Simulation summary

- bond-breaking step N2O* → N2* + oxygen adatom on iridium (111) with a preadsorbed CO density of 7.8 nm⁻², lateral cell area: 1.03 nm²: harmonic transition-state theory on r²SCAN+rVV10//rev-vdW-DF2 (remark: the same calculation in rev-vdW-DF2 missed its lab check on clean surfaces' barriers) log10 of the backward rate constant in site⁻¹ s⁻¹ at 300 °C and unit coverages -6.6, common logarithm of the reaction probability per surface collision from the gas phase at 300 °C, layer blocking not included -0.5
- ethylcyclopentadienyl-splitting step Al(CH3CH(CH2)CH3)2(EtCp)* → Al(CH3CH(CH2)CH3)2* + (EtCp)* on the Al-terminated NiAl(100) surface: harmonic transition-state theory on rev-vdW-DF2 (remark: this method missed its lab check on barriers; the path may not begin at the reactant's pose; further bonds break past the saddle) log10 of the backward rate constant in site⁻¹ s⁻¹ at 300 °C and unit coverages -1.3, common logarithm of the reaction probability per molecule striking the surface from the gas at 300 °C 0.0